Computed values

r2SCAN+rVV10 run on BaCdSb2(101) [I4/mmm, #139], top layer Sb, then Cd finished: work function = 3.4 eV
DFT-HSE06 run on AlAs (aluminum arsenide), Si interstitial migration, q=+2 (remark: At the highest saddle the closed shell isn't the lowest electronic state) finished: migration barrier (in all three dimensions) = 1.41 eV
RPA+ on r2SCAN's orbitals run on CsCl-type cesium chloride, Schottky disorder (per vacancy pair) (remark: not checked against measurements) finished: formation energy (far apart and fully charged) = 1.49 eV
DD-RSH-CAM run on T2-MgAl2C2, C vacancy (V_C) finished: transition level above valence band (-1/-2) = 2.24 eV, transition level below conduction band (-1/-2) = 0.39 eV